compound; symmetry; system; theory; remark; result; lab value
PtKO₆I; #149; biaxially strained by +0.75% in the (11-20) plane; r2SCAN; -; "softest optical mode frequency at q = 0 (negative if unstable) 102.0 cm-1; ⟨ε∞⟩ 3.777; direction-averaged n(0) 1.944"; -
HgAg₂GeTe₄; #82; -; PBEsol; -; softest optical mode frequency at q = 0 (negative if unstable) 23.26 cm-1; -
SrGe₂Te₃; #164; -; rev-vdW-DF2; -; calculated energy gap 0.9 eV; -
BaScSe2F; P4/mmm; -; r2SCAN; -; cell volume per atom 24 Å^3/atom; -
AlCdIr₂; #65; -; PBEsol; -; cell volume per atom 15 Å^3/atom; -
MnPtO3; R-3; -; PBEsol; -; max. atomic spin moment ms 4.174 Bohr magnetons; -
ZnHgCd₂Te₄; #156; -; Stillinger-Weber (force field); -; "GH 18.55 GPa; Young's modulus (Voigt–Reuss–Hill average) 49.02 GPa; C11 75.07 GPa; C12 34.83 GPa; C13 30.13 GPa; C33 71.26 GPa"; -
strontium zinc oxide; #152; with the lattice vectors of BaZnO₂; HSE06; -; "mean nearest-neighbor separation 2.127 angstrom; average Sr-site bond length (4 nearest neighbors) 2.575 angstrom"; -
rocksaline MoMgN₂; -; uniaxially strained by +1% along [0001]; PBEsol; without LO-TO splitting; top zone-centre optical mode 772 cm-1; -
beta-cobalt pyroarsenate; -; -; TM; doubtful: it includes the strain energy of another functional's geometry; formation enthalpy -1.1 eV atom⁻¹; -
Ca₂Sr₃BaO₆; #12; -; LDA; doubtful; electron effective mass m* 0.48 m₀; -
Sn₂AlPd₉; #164; -; PET-OMAD-S (machine-learned potential); -; "GH 60.84 GPa; Young's modulus (Voigt–Reuss–Hill average) 162.4 GPa; highest Γ-point phonon frequency of the simulation cell 225.6 cm-1; mixing energy relative to Pd₃Sn and Pd₃Al in the Pm-3m structure -0.877 meV atom⁻¹; Poisson's ratio from the Hill-averaged bulk and shear moduli 0.335; longitudinal sound velocity vl (polycrystalline) 4.689 km/s"; -
MoNbSeTe₃; #156; -; r2SCAN+rVV10; -; cell volume per atom 25 Å^3/atom; -
Au8OF6; R-3; -; r2SCAN; -; calculated energy gap 0.0 eV; -
NaGeAs; #160; -; HSEsol; -; calculated energy gap 0.7 eV; -
K4SiCN4; C2/m; -; HSE06; doubtful; hole conductivity effective mass (directional harmonic mean) 3.413 m₀; -
AgLuSrSe₃; #12; -; r2SCAN+SOC; -; calculated energy gap 1.1 eV; -
Ga₆InAs₅Sb₂; #44; biaxially strained by +1% in the (001) plane; PBEsol; without LO-TO splitting; top zone-centre optical mode 254 cm-1; -
B₃Al₂P₂Sb₃; #160; -; rMS-RPBEl; -; electron effective mass m* 0.35 m₀; -
CsFeF6; R-3m; -; PBEsol+U; -; "hole conductivity effective mass (directional harmonic mean) 5.194 m₀; max. atomic spin moment ms 2.905 Bohr magnetons"; -
CuIrSc; #63; -; LDA; -; mean density of states in a window of roughly ±0.2 eV centred on EF 0.499 states/eV per atom; -
Sc₂Ag₂S₃Se; #5; biaxially strained by -2% in the (001) plane; PBEsol; -; "softest optical mode frequency at q = 0 (negative if unstable) 10.58 cm-1; ⟨ε∞⟩ 7.210; direction-averaged n(0) 2.685"; -
FeLaBaO₄; #107; -; PBEsol+SOC; doubtful: the result may owe much to the strain of another method's geometry; magnetic moment per atom 0.5 μ_B/atom; -
Au₂Pt₃; #164; -; AM05; doubtful: it includes the strain energy of another functional's geometry; formation enthalpy 0.1 eV atom⁻¹; -
GaIn₃SeS₃; #6; -; HISS+SOC; -; softest optical mode frequency at q = 0 (negative if unstable) 46.69 cm-1; -
chalcopyrite ZnSnAs2; I-42d; -; rev-vdW-DF2; -; formation enthalpy -0.2 eV atom⁻¹; formation enthalpy = -58.6 kJ/mol
Cu₂AuAsTe₄; #121; -; MS-B86bl; -; mean density of states in a window of roughly ±0.2 eV centred on EF 0.312 states/eV per atom; -
Nb₆C₂ON₃; #8; under biaxial strain of +2.4% in the (001) plane, other dimensions fixed; PBEsol; without LO-TO splitting; top zone-centre optical mode 675 cm-1; -
InLu₂S; #166; -; PET-OMat-S (machine-learned potential); -; softest optical mode frequency at q = 0 (negative if unstable) 81.78 cm-1; -
Zn₂Mg₄Te₃S₃; #1; -; PBEsol; -; static εr 9; -
AlAgPdHf; #216; P = 20 GPa; PBEsol; -; "mean density of states in a window of roughly ±0.2 eV centred on EF 0.356 states/eV per atom; average Fermi velocity 5.335 10⁵ m/s"; -
Al₂Pt₅Gd; #139; -; PBEsol; without LO-TO splitting; top zone-centre optical mode 351 cm-1; -